{"compound": "Mg4CdS5", "space_group": "I-4m2", "system": "S vacancy, site 4f at 0 0.5 0.05, in the growth that favours it most", "method": "r²SCAN with HSE06 band edges", "formation energy (EF = Eg/2) [eV]": 1.83}
{"compound": "La6Ti3O5Se9(201) surface", "space_group": "C2/m", "system": "terminated by half a plane of Se, with Ti, 2 Se and TiSe beneath", "method": "r²SCAN", "workfunction [eV]": 4.99}
{"compound": "WRh3", "space_group": "P6_3/mmc", "system": "Va_W× defect, W-rich growth conditions", "method": "r²SCAN", "formation enthalpy [eV]": 2.44}
{"compound": "α-quartz SiO2", "system": "(Ga_Si + Sn_Si) complex", "method": "HSE06", "remark": "the host may rearrange around Ga_Si–Sn_Si(+1)", "binding energy for Ga_Si• + Sn_Si× -> (Ga_Si-Sn_Si)• (energy released on pairing) [eV]": 0.17}
{"compound": "BaLa2Sc2O7", "space_group": "P42/mnm", "system": "O vacancy, site 8j at 0.3 0.3 0.29", "method": "r²SCAN with HSE06 band edges", "remark": "further charges may be stable", "N_unpaired (q = +2)": 0.00, "N_unpaired (q = +1)": 1, "N_unpaired (q = 0)": 0.00}
{"compound": "LaTiF7(100) surface", "space_group": "P2_1/c", "system": "F-terminated, with TiF4 beneath", "method": "r²SCAN", "surface energy per unit area [J m⁻²]": 0.28}
{"compound": "bixbyite In2O3", "system": "(Ga_In + O_i) complex", "method": "PBE0", "remark": "Ga_In–O_i(-2) is lower with its parts further apart; at or just beyond a band edge in HSE06", "(0/2-) transition level above the valence band [eV]": 3.18, "(0/2-) transition level below the conduction band [eV]": 0.12}
{"compound": "alpha-SnO", "space_group": "P4/nmm", "system": "K on Sn's site next to Na on Sn's site", "method": "HSE06", "binding energy for K_Sn′ + Na_Sn′ -> (K_Sn-Na_Sn)′′ (energy released on pairing) [eV]": -0.16}